Simulation summary

Calculations on an H atom (of a hydroxyl; nearest O at 0.966 and 2.52 Å; its O has In at 2.14 Å (which has 5 O), In at 2.17 Å (6 O)) at interstitial H (charge +1; as a hydroxyl; nearest metals In at 2.8 Å, Zn at 2.8 Å, In at 2.9 Å, Ga at 3.4 Å and In at 3.7 Å) in a-In–Ga–Zn–O with cation ratio In:Ga:Zn = 10:1:1 with LAK on r2SCAN geometries (remark: such values missed their lab check, which had only other elements; a learned potential made the glass; includes a lasting rearrangement of the glass) yield a quadrupole coupling C_Q of ²H of 0.301 MHz and a field-gradient asymmetry η of 0.07. With DD-PBE0 on HSE06 geometries, we obtain for a lead-on-zirconium substitution in monoclinic zirconium dioxide (P21/c) (charge +1, spin 1/2, about C1 symmetry, nucleus: O with 3 Zr at 2.06 to 2.14 Å, 4.94 Å from the atom with the most spin) an isotropic ¹⁷O hyperfine coupling a of -2.99 MHz, an axial ¹⁷O hyperfine coupling b (A∥ = a + 2b) of -3.95 MHz, a quadrupole coupling eQVzz/h of ¹⁷O of 0.65 MHz and a net spin on the atom (in its Voronoi cell) of 0.023 electrons. Calculations on a chromium-on-vanadium substitution in vanadium aluminum carbide (P63/mmc) with RPBE on r2SCAN geometries yield a magnetic moment of Cr of 0 μB. Calculations on a carbon-on-silicon substitution paired with a hafnium-on-silicon substitution in alpha-quartz silicon dioxide (P3221) (charge +1, spin 1/2, about C1 symmetry, nucleus: Si with 4 O at 1.61 to 1.62 Å, 3.94 Å from the atom with the most spin) with DD-PBE0 on HSE06 geometries (remark: the isotropic part lacks core polarization) yield an isotropic ²⁹Si hyperfine coupling a of 0.94 MHz and an axial ²⁹Si hyperfine coupling b (A∥ = a + 2b) of -0.24 MHz. Calculations on an In atom (bonded to 6 O; 3.59 Å from the defect) at interstitial H (charge -1; as a hydroxyl; nearest metals Ga at 2.4 Å, In at 2.6 Å, Ga at 2.7 Å, Ga at 2.8 Å and Ga at 3.1 Å) in non-crystalline In-Ga oxide of metal composition In:Ga = 1:2 with DFT-r2SCAN (remark: not checked against measurements; a learned potential made the glass; metals trap two of the electrons, and in HSE06 such forms are almost never as stable as charge +1; includes a lasting rearrangement of the glass; without the cell's charged background, about 0.2 eV higher per unit of positive charge; with the core hole its sign may differ) yield an initial-state In 1s binding-energy shift (relative to its element's mean in the defect-free film) of -0.46 eV and an initial-state In 1s binding-energy shift (relative to the same atom without the defect) of 0.04 eV. Calculations on a manganese-on-titanium substitution in tetragonal STO (net magnetization 3 μB (q = 0), 4 μB (q = -1)) with DFT-r2SCAN (remark: depends on the cell's size; may include a distortion of the host itself; from an extrapolated curve; such values missed their lab check) yield a relaxation energy (charge -1, from the geometry of charge 0) of 1.13 eV and a Huang Rhys factor (charge -1, from the geometry of charge 0) of 35. With LAK on r2SCAN geometries, we obtain for an In atom (bonded to 5 O at 2.03 to 2.21 Å) in amorphous In2O3 (a-In2O3) (non-defective cell, melt-quench realization 7) (remark: such values missed their lab check, which had only other elements; a learned potential made the glass) a quadrupole coupling C_Q of ¹¹⁵In of -192 MHz. With LAK on r2SCAN geometries, we obtain for an In atom (bonded to 6 O; 3.86 Å from the defect) at interstitial H (charge -1; as H on metal; nearest metals In at 1.8 Å, In at 2.0 Å, Ga at 2.9 Å, In at 3.1 Å and In at 3.3 Å) in amorphous In-Ga oxide (In:Ga = 3:1) (remark: such values missed their lab check, which had only other elements; a learned potential made the glass; usually not the lowest form at this charge) a quadrupole coupling C_Q of ¹¹⁵In of -141 MHz.